Calculated properties

According to PBEsol, K5AgAs2 (R-3m) (on the lattice of Rb5AgAs2) has an average nearest-neighbor distance of 3.162 Å and a K-site bond distance averaged over the first neighbor shell of 3.781 Å. According to PBEsol, NbBaP2O8 (P-3m1, No. 164) ([0001]–[1-100] shear strain: +2.25%) has an E_strained − E_unstrained of 0.961 meV atom⁻¹ and a shear component of the stress tensor of 0.928 GPa. According to r2SCAN+D3(BJ)-ATM, C6H5NO3 (P21/m) (at 1 GPa) has an average electron effective mass of 1.90 m_0. At the SevenNet-l3i5 (machine-learned potential) level, GaNi3Ca2 (R-3m, No. 166) shows an elastic tensor component C44 of 32.35 GPa, a ν (Hill average) of 0.312, a longitudinal sound velocity vl (polycrystalline) of 4.967 km s⁻¹, a polycrystalline transverse sound velocity of 2.597 km s⁻¹ and a Debye temperature from elastic wave velocities of 341.3 K. According to rev-vdW-DF2, Ge3Ga2Se3Te3 (R3m) has a mean density of states in a window of roughly ±0.4 eV centred on EF of 0.253 states/eV per atom. According to HSE06, Sn3In5AuPd3 (Cm, No. 8) has a V/N of 22.5 Å³ per atom. At the HSE06+BSE level, 2H-tungsten telluride (at a pressure of 1 GPa) shows a median ħω of optical transitions of 3.314 eV. According to DD-r2SCANH, Zn3Be2S3Te2 (R3m, No. 160) ([0001]–[1-100] shear strain: +1.8%) has a computed lowest direct band-gap energy E_dir of 1.943 eV. According to LDA, H2Ca2O3 (P-3m1, No. 164) has a V/N of 11.0 Å³ per atom. At the optB86b-vdW level, BiIn2S (P4/mmm, No. 123) shows a computed band gap of 0.00 eV. According to SG4, Ga4Cd5Au (R-3m, No. 166) (in the AuZn5Ga4 lattice) has a mean density of states in a window of roughly ±0.2 eV centred on EF of 0.295 states/eV per atom. At the GAM level, BaLaNiSbO6 (Cm) (on the lattice of BaLaNiBiO6) shows a net magnetic moment μ of 0.20 Bohr magnetons per atom. At the PBEsol level, Bi2Sn2Mg (R-3m, No. 166) shows a K0 of 43 GPa. At the r2SCAN level, VNbCaO6 (Cm, No. 8) (remark: doubtful) shows an orientationally averaged effective hole mass (harmonic average) of 4.094 m_0. At the PBEsol level, CuCoRuTa (Pmmm, No. 47) shows a net magnetic moment μ of 0.15 Bohr magnetons per atom. According to rev-vdW-DF2, TiMoTe4 (P2/m, No. 10) has a V/N of 25.5 Å³ per atom. At the HSE06 level, WC (P63/mmc) (remark: doubtful: it includes the strain energy of another functional's geometry) shows an E_f of 0.06 eV atom⁻¹. As measured, WC (P-6m2) has a formation enthalpy of -8.9 kcal/mol (298 K). According to HSEsol, barium titanium oxide (BaTiO3) (I4/m, No. 87) has a computed band gap of 3.90 eV. When BaTiO3 (P4mm) is measured, the band gap is 3.3 eV (n-type). At the PET-OMat-S (machine-learned potential) level, Pt2BaB2 (I4/mmm, No. 139) shows a modulus of rigidity (Hill average) of 53.88 GPa, a Young's modulus E in the Hill approximation of 137.3 GPa, an elastic tensor component C11 of 217.1 GPa, an elastic tensor component C12 of 99.27 GPa, an elastic tensor component C13 of 25.48 GPa and an elastic tensor component C33 of 193.6 GPa. At the SOGGA level, Al5InAs4Sb2 (P3m1, No. 156) shows a V/N of 25.5 Å³ per atom. According to HSEsol, Ruddlesden-Popper Ba2ZrO4 (I4/mmm) (+3% uniaxial strain along [001], other dimensions held) has a strong-absorption onset (α = 10 μm⁻¹) of 5.496 eV, a reflectivity R(λ = 589 nm) of 11.18 %, a refractive index at 589 nm of 2.005, an optical constant k at λ = 589 nm of 0.000, a refractive index at 193 nm of 2.685 and an optical constant k at λ = 193 nm of 0.861. At the r2SCAN level, Au5SbS4 (P-1, No. 2) shows a mass density of 9.220 g/cm^3, an average nearest-neighbor distance of 2.359 Å, a lattice parameter a of 4.143 Å, a b of 7.270 Å, a cell parameter along the c axis of 7.724 Å and a mean distance d_avg of the 6 nearest atoms from the Sb site of 2.792 Å. At the r2SCAN0 level, LuLaH2O2S2 (Pm, No. 6) shows a computed lowest direct band-gap energy E_dir of 4.938 eV. At the r2SCAN level, SnNiAu (P-62m, No. 189) (-0.8% (11-20) biaxial strain) shows a lattice parameter a of 7.379 Å, a cell parameter along the c axis of 3.177 Å, a mass density of 12.31 g/cm^3, an average nearest-neighbor distance of 2.662 Å, a shortest Sn–neighbor distance in the first coordination shell of 2.604 Å and a maximum first-shell Sn–neighbour separation r_max of 3.177 Å. At the PBE0 level, barium copper sulfide fluoride (BaCuSF) (P4/nmm, No. 129) shows a computed lowest direct band-gap energy E_dir of 3.466 eV. Measurements on it find a band gap of 3.2 eV (P4/nmm, 298 K, bulk, undoped). According to r2SCAN, CoLa (P63/mmc, No. 194) (+0.5% (0001) biaxial strain) has a mean density of states in a window of roughly ±0.2 eV centred on EF of 0.599 states/eV per atom, a ⟨vF⟩ of 4.331 10⁵ m/s, a spin polarization ratio near the Fermi energy of 17.48 % and a largest local magnetic moment (spin contribution) of 1.216 Bohr magnetons. According to PBEsol, Nb4Pd4Si3Ge (Pm) (-1.2% uniaxial strain along [010]) has a computed band gap of 0.00 eV. At the r2SCAN level, B4PBiSb2 (Pmm2) shows a mass density of 6.466 g/cm^3, an average nearest-neighbor distance of 2.192 Å, a lattice parameter a of 3.614 Å, a b of 3.620 Å, a cell parameter along the c axis of 10.34 Å and a mean distance d_avg of the 4 nearest atoms from the Bi site of 2.320 Å. At the PBEsol level, Al4Se4TeS (Pmm2, No. 25) (-3% (100) biaxial strain) shows a computed band gap of 2.04 eV. According to PET-OMAD-S+D3(BJ) (machine-learned potential), In2Al4As3Sb3 (P3m1) has an E_f of -0.10 eV atom⁻¹. At the SevenNet-l3i5 (machine-learned potential) level, ScHfZr2N4 (P2/m) shows an E_f of -1.82 eV atom⁻¹. According to MACE-MPA-0 (machine-learned potential), Al5PAs3Sb (C2, No. 5) (C2 configuration, 50% heteroatomic pairs) has a longitudinal sound velocity vl (polycrystalline) of 5.862 km s⁻¹, a polycrystalline transverse sound velocity of 3.096 km s⁻¹ and a Debye temperature from elastic wave velocities of 358.1 K.